DFT results

Q: What does r2SCAN give for a Zn atom (neighbours O at 1.87, 1.87 and 2.08 Å; nearest metal Zn at 2.92 Å; 2.12 Å from the defect) at an O vacancy (charge +1; the missing O was bonded to 1 Ga and 2 Zn; nearest metals Ga at 1.8 Å, Zn at 2.1 Å, Zn at 2.1 Å, Zn at 3.2 Å and Zn at 3.5 Å) in a-InGaZnO4 obtained at a quenching rate of 3 K ps⁻¹ (remark: not checked against measurements; a learned potential made the glass; the isotropic part lacks core polarization; this form is never the stable one in HSE06)?
A: The isotropic ⁶⁷Zn hyperfine coupling constant is -7.0 MHz, the principal ⁶⁷Zn HFCC (smallest in magnitude) is -2.3 MHz, the ⁶⁷Zn hyperfine principal value (intermediate in magnitude) is -5.8 MHz and the ⁶⁷Zn HFC tensor principal value of greatest magnitude is -12.7 MHz.